Formula, Symmetry, Case, Method, "Near-Fermi-level density of states (DOS, window half-width ≈ 0.4 eV) [states/eV per atom]"
Ti4TaMo2Al9, No. 47, -, LDA, 0.618
D022 TiAl3, I4/mmm, "Zr substituting for Ti, 1 in 9", PBEsol, 0.434